Within PET-OMat-S (machine-learned potential), LaSH (space group P63/mmc, No. 194) is found to have a bulk modulus of 78 GPa.